DFT results

When the reaction MoO2I2(g) + 2 N2H4(g) → Mo(s) + 2 H2(g) + I2(g) + 2 N2(g) + 2 H2O(g) is calculated with optB88-vdW//rev-vdW-DF2 (remark: this method missed its lab check, putting depositions too far uphill), the E_elec(products) − E_elec(reactants) is 0.19 eV, the reaction free energy ΔG(T = 200 °C, p_i = 1 bar for each gas) is -2.86 eV, the reaction free energy ΔG(T = 300 °C, p_i = 1 bar for each gas) is -3.37 eV and the reaction free energy ΔG(T = 400 °C, p_i = 1 bar for each gas) is -3.88 eV. We ran HSE06 on Cr_B in cubic BN (space group F-43m) (charge 0, spin 3/2, about C2v symmetry, nucleus: B with 4 N at 1.49 to 1.58 Å, 2.64 Å from the atom with the most spin, mean of 2 alike) and found that its ¹¹B nuclear quadrupole coupling eQV_zz/h is 0.34 MHz, its asymmetry parameter of the electric-field-gradient (EFG) tensor is 0.86, its spin density integrated over the atom's Voronoi cell is 0.016 electrons, its PAW-sphere s spin population of the atom is 0.001 electrons and its p contribution to the site's PAW-sphere spin magnetisation is 0.002 electrons. We ran LAK on r2SCAN geometries on an O atom (bonded to 1 In, 2 Ga and 1 Zn; 3.01 Å from the defect) at an O vacancy (charge +2; the missing O was bonded to 1 In, 1 Ga and 1 Zn; nearest metals Ga at 1.9 Å, Zn at 2.1 Å, In at 3.0 Å, In at 3.1 Å and In at 3.4 Å) in a-InGaZnO (In:Ga:Zn = 1:2:1) (remark: such values missed their lab check; a learned potential made the glass; the structure isn't a minimum in HSE06; includes a lasting rearrangement of the glass; the sign means little, as η is near 1) and found that its electric quadrupole coupling constant C_Q of the O-17 nucleus is -2.57 MHz. We ran r2SCAN molecular dynamics on a recoiling O atom in InGaZnO4 (layered, Ga/Zn-ordered structure, axes b < a < c, bonded to 3 In and 1 Zn, 182-atom cell at 0 K, kicked about 3° off [010], 43° from pointing at a bonded neighbour, on a line that passes 0.2 Å from the O atom 3.3 Å ahead, one trajectory after a recoil of 14.3 eV) (remark: may be off, as a trajectory didn't conserve energy well) and found that its recoil atom kinetic energy after 2.57 fs is 13.70 eV, its recoil atom kinetic energy after 4.29 fs is 12.62 eV, its recoil atom kinetic energy after 6.02 fs is 11.10 eV, its recoil atom kinetic energy after 8.77 fs is 9.11 eV, its recoil atom kinetic energy after 12.86 fs is 8.44 eV and its recoil atom kinetic energy after 18.41 fs is 6.68 eV. We ran HSE06 on a nearest-neighbor Va_P–Te_P pair in cubic GaP (charge +1, spin 1/2, about C1 symmetry, nucleus: Ga with 3 P at 2.36 to 2.44 Å and 1 Ga at 2.70 Å, 3.74 Å from the atom with the most spin) (remark: this charge is never the stable one) and found that its spin density integrated over the atom's Voronoi cell is 0.056 electrons, its PAW-sphere s spin population of the atom is 0.015 electrons, its p contribution to the site's PAW-sphere spin magnetisation is 0.025 electrons and its d-projected spin magnetization within the atom's PAW sphere is 0.009 electrons. We ran optB88-vdW//rev-vdW-DF2 on the reaction Cu(Cp)* → Cu* + (Cp)* on Al/Cu-terminated η2-CuAl(001) (axes b < c < a) (remark: this method puts whole depositions too far uphill) and found that its surface reaction energy ΔE, each adsorbate in its own cell is -0.06 eV. We ran r2SCAN on a nearest-neighbor Y_Zr–Ga_Zr pair in monoclinic ZrO2 (space group P2_1/c) (charge -2, atom: O with 1 Ga at 1.91 Å, 1 Zr at 2.08 Å and 1 Y at 2.22 Å, 1.9 Å from the defect) and found that its ground-state partial charge on oxygen from Bader analysis is -1.33 e and its Δq_Bader(O) relative to the pristine bulk is -0.03 e. When F on O's site next to interstitial H in HfSiO4 (space group I41/amd) (charge +1, spin 1/2, about C1 symmetry, nucleus: Si with 3 O at 1.60 to 1.61 Å and 1 F at 1.70 Å, 1.98 Å from the atom with the most spin) is calculated with PBEsol on HSE06 geometries (remark: this charge is never the stable one; the isotropic part lacks core polarization), the ²⁹Si a_iso is 7.59 MHz and the anisotropic ²⁹Si hyperfine constant b (A∥ = a + 2b) is -3.99 MHz. When the reaction Si-O + HBr → Si-Br + H-O of one molecule with one Si-O bond in fluorosilicate glass (SiOF) with 7% F (modelled as Si36F8O68) (at one 1.62 Å bond picked as typical, with the attacked Si bonded to 4 O, and the leaving O to 2 Si at an angle of 150° to the bond, in the product) is calculated with r2SCAN+rVV10 (remark: the glass is a bond-switching model), the Si(attacked)–O(leaving) distance is 3.21 Å, the distance between the attacked Si and the Br of the molecule is 2.20 Å, the separation of the migrating hydrogen from the molecule-derived bromine is 3.75 Å and the r(leaving O···transferred H) is 0.97 Å. When an H atom (of a hydroxyl; nearest O at 1.007 and 1.60 Å; its O has Ga at 1.92 Å (which has 4 O), In at 2.14 Å (5 O)) at interstitial H (charge -1; as a hydroxyl; nearest metals Ga at 2.3 Å, Ga at 2.5 Å, In at 2.5 Å, In at 3.2 Å and In at 3.2 Å) in non-crystalline In-Ga oxide of metal composition In:Ga = 1:1 is calculated with r2SCAN (remark: such values missed their lab check, which had only other elements; a learned potential made the glass; metals trap two of the electrons, and in HSE06 such forms are almost never as stable as charge +1; includes a lasting rearrangement of the glass), the NQCC C_Q for ²H is 0.171 MHz and the EFG tensor asymmetry is 0.18. We ran rev-vdW-DF2 on atomic Cl adsorbed on Al/Co-terminated CoAl(110) precovered with 14.3 Al per nm² (0.91 nm² cell) (remark: this method missed its lab check on clean surfaces) and found that its E_ad (negative = bound) is -4.22 eV and its E_ads − E_ads(clean surface), positive if weaker is -0.40 eV. We ran r2SCAN on r2SCAN+rVV10 geometries on a surface Si atom (bonded to 3 Si, and to Ti of the adsorbate; 0.2 Å below the adsorbate-free surface's top heavy atom) beside the adsorbed product of the step Ti(NMe2)4 → Ti(NMe2)3* + NMe2* on clean Si(100)-p(2×2) with buckled dimers (coverage 0.85 per nm²) (remark: the product may have lower forms) and found that its initial-state Bader charge of Si (no core hole) is -0.22 e and its final-state Bader charge of Si, including the core-hole charge is -1.38 e. We ran r2SCAN+rVV10 with HSE06 band edges on Gd_Sb in orthorhombic Sb2Se3 (on the 4c site with 6 Se neighbours at a mean 2.95 Å, with the pure elements as reservoirs) (remark: the guest's 4f shell is frozen; not checked against measurements) and found that its defect formation energy with E_F halfway between the VBM and CBM is -4.51 eV and its q minimizing the formation energy E_f(q) at E_F = E_g/2 above the VBM is 0.00 e. We ran B2GP-PLYP-D3(BJ)//ωB97X-D3(BJ) on gaseous SbH(tBu)2 (name: bis(tert-butyl)hydridoantimony) (remark: not checked against measurements) and found that its first vertical ionization energy is 7.95 eV and its adiabatic ionization potential is 7.47 eV. When O_S in stibnite Sb2S3 (on the 4c site with 3 Sb neighbours at a mean 2.63 Å, with the pure elements as reservoirs) is calculated with rev-vdW-DF2 with HSE06 band edges (remark: a lower state may be missing; not checked against measurements), the defect formation energy with E_F halfway between the VBM and CBM is -1.19 eV and the q minimizing the formation energy E_f(q) at E_F = E_g/2 above the VBM is 0.00 e. When C on O's site next to F on O's site in bixbyite In2O3 (space group Ia-3) (charge 0, spin 1/2, about C1 symmetry, nucleus: O with 4 In at 2.14 to 2.33 Å, 2.79 Å from the atom with the most spin) is calculated with DD-PBE0 on HSE06 geometries (remark: this charge is never the stable one), the isotropic ¹⁷O hyperfine constant A_iso is -43.3 MHz, the ¹⁷O anisotropic hfi parameter (A∥ − a)/2 is -15.7 MHz, the eQV_zz/h at the ¹⁷O nucleus is 2.49 MHz and the spin density integrated over the atom's Voronoi cell is 0.093 electrons.